First-principles data

r2SCAN+rVV10 gives CH8BeF4LiNO [P21/c] a stiffness coefficient c46 of -2.7 GPa.